{"compound": "rock salt-type GaN:Ca,Ta (8.33% Ca, 4.17% Ta, relative to all cations)", "system": "relaxed lattice parameters and positions (zero stress), one Ga42Ca4Ta2N48 SQS, no configurational averaging", "method": "r2SCAN+rVV10", "effective coordination number around N": 5.6, "mean bond length of nitrogen atoms [Å]": 2.120}
{"compound": "(111) face of bare copper", "system": "ordered monolayer of the alcohol C4H10O (R-OH → RO* + ½ H2, R = butyl), surface density 4.55 molecules per nm², 1 in each cell", "method": "r2SCAN+rVV10 on rev-vdW-DF2 geometries", "remark": "not checked against measurements", "energy change per molecule on reaction of the gas with the uncoated surface (negative if energy is released) [eV]": -0.68, "Φ_bare [eV]": 4.94}
{"compound": "C", "space_group": "Fd-3m", "system": "interstitial Cr, with the pure elements as reservoirs", "method": "r2SCAN with HSE06 band edges", "remark": "a lower state may be missing; not checked against measurements", "defect formation energy E^f for a mid-gap Fermi level [eV]": 15.41, "favored charge state for the Fermi level at the gap center [e]": 0.00}
{"compound": "rutile TiO2 with 4 interstitial H and 1 Ti vacancy in 8 formula units", "system": "minimum-energy configuration among those examined, symmetry P1, at zero applied stress", "method": "DFT (PBEsol)", "remark": "not checked against measurements", "minimum Γ-point optical phonon wavenumber (27-atom cell, without LO/TO splitting) [cm⁻¹]": 88, "frequency of the hardest optical Γ mode in the 27-atom cell with no LO-TO correction [cm⁻¹]": 3340}
{"compound": "diamond cubic Si", "space_group": "Fd-3m", "system": "N on Si's site next to a vacancy of Si, in its lowest form at each charge", "method": "r2SCAN meta-GGA", "remark": "the spin is unsure", "(0/-1) CTL above the VBM [eV]": 0.57, "pressure coefficient of the (0/-1) transition level relative to the valence band maximum [meV/GPa]": -45, "pressure coefficient of E_C − ε(0/-1) [meV/GPa]": 27}
{"compound": "MgZr2", "space_group": "R-3m, No. 166", "system": "after r2SCAN structural relaxation", "method": "LAK", "ballistic conductance per unit area across the (0001) plane [×10¹⁵ S/m²]": 0.155, "ballistic conductance per unit area across the (10-10) plane [×10¹⁵ S/m²]": 0.443, "ballistic conductance per unit area across the (11-20) plane [×10¹⁵ S/m²]": 0.452, "ballistic conductance per unit area across the (10-11) plane [×10¹⁵ S/m²]": 0.440}
{"compound": "clean Ge(001)-2×1, strained by +1.5% in its plane", "system": "reaction BH3(g) → BH2* + H* (dissociative adsorption) at the two atoms of one dimer (bare Ge and bare Ge), 2.64 nm² cell", "method": "rev-vdW-DF2//r2SCAN+rVV10", "remark": "not checked against measurements; other bonds change too", "E(product) − E(separated reactants) [eV]": -1.24}
{"compound": "cubic indium oxide", "system": "vacancy on the In sublattice neighboring a vacancy on the O sublattice, charge -1, on the In site with 6 O at 2.13 to 2.23 Å, atom: O with 3 In at 2.05 to 2.10 Å, 2.5 Å from the defect", "method": "r2SCAN ΔSCF", "remark": "such values missed their lab check", "O 1s binding energy shift with respect to the pristine bulk [eV]": -1.25, "initial-state O 1s binding-energy shift with respect to the pristine crystal [eV]": -1.37, "screening contribution to the O 1s binding-energy shift with respect to the pristine crystal [eV]": 0.12}
{"compound": "niobium (Nb)", "space_group": "Im-3m, No. 229", "system": "isolated [100] wire in vacuum, 1.52 nm in diameter,, 33 atoms per unit cell", "method": "PBEsol on rescaled r2SCAN geometries", "remark": "functionals differ widely on its moments; its moments gain little, and may vanish with more k-points", "maximum atomic magnetic moment [Bohr magnetons]": 0.00}
{"compound": "m-hafnium oxide", "system": "interstitial Cu atom, charge 0, spin 1/2, about C1 symmetry, nucleus: Hf with 7 O at 2.08 to 2.26 Å and 1 Cu at 2.70 Å, 2.7 Å from the atom with the most spin", "method": "DD-PBE0 on HSE06 geometries", "remark": "this charge is never the stable one", "spin density integrated over the atom's Voronoi cell [electrons]": 0.109}
{"compound": "Mo((CH3)3CN)2(N(CH3)2)2 adsorbed on Mo(110) precovered with 14.3 Zn per nm²", "system": "surface cell area 1.75 nm²", "method": "rev-vdW-DF2", "net QTAIM charge on the adsorbate [e]": -0.33, "change in surface work function after adsorption [eV]": -1.18, "highest-frequency harmonic mode of the adsorbate [cm⁻¹]": 3037}
{"compound": "a-In–Ga–Zn–O with cation ratio In:Ga:Zn = 1:2:1", "system": "O atom (bonded to 2 In and 1 Ga; 2.63 Å from the defect) at interstitial H (charge -1; as H on metal; nearest metals Zn at 1.6 Å, In at 1.9 Å, Ga at 2.8 Å, In at 2.9 Å and In at 2.9 Å)", "method": "LAK on r2SCAN geometries", "remark": "such values missed their lab check; a learned potential made the glass; usually not the lowest form at this charge", "nuclear quadrupole coupling constant C_Q of ¹⁷O [MHz]": 3.44}